At the r2SCAN+rVV10 level, the band of the rock of CH3 bonded to In (the higher in wavenumber of 2 such; 2 modes per cell) at the reacting site after the step Hf-O-H* + InMe3 → Hf-O-InMe2* + CH4 (earlier: HfCl4 binds at O-H and loses Cl as HCl, then H2O replaces the grafted group's Cl with OH, releasing HCl (three times)) on hydroxylated (101) face of α-cristobalite SiO2 with 4.9 OH nm⁻² present as single silanols (cell covering 1.6 square nanometres) (remark: such values missed their lab check in r2SCAN+rVV10; the product may have lower forms) shows an intensity-weighted harmonic frequency ΣI_iω_i/ΣI_i of 736 cm⁻¹ and a harmonic frequency with H replaced by D of 568 cm⁻¹.